PBE run on Nb2Mo2ZrN5 (No. 44) finished: cell volume per atom = 11 Å3/atom
PBEsol run on Hf2TiS6, sheet finished: electron affinity (EA) = 5.6 eV
PET-OMat-S+D3(BJ) (machine-learned potential) run on ZrSiO4 (zirconium silicate) (No. 65) finished: lowest zone-centre optic mode frequency (negative when imaginary) = 121.5 cm⁻¹
PBEsol run on Zr2CN (No. 123), -1.2% (001) biaxial strain finished: mean density of states in a window of roughly ±0.2 eV centred on EF = 0.253 states/eV per atom, ⟨vF⟩ = 7.946 10⁵ m/s
LDA run on NiPtFeMn (No. 99) (remark: not the ground state) finished: mean density of states in a window of roughly ±0.2 eV centred on EF = 1.942 states/eV per atom, ⟨vF⟩ = 1.342 10⁵ m/s, spin polarization P close to the Fermi level = -2.78 %, largest on-site spin moment = 3.260 μB
r2SCAN run on ordered InP0.2As0.8 (No. 8), -3% (001) biaxial strain finished: strain energy = 16.30 meV/atom, average in-plane normal stress (+ tensile, − compressive) = -3.169 GPa
PBE run on GaSc2N3 (No. 164) finished: cell volume per atom = 11 Å3/atom
PBEsol run on Ag3GdB (No. 221), at the lattice parameters of GdRh3B finished: largest on-site spin moment = 6.856 μB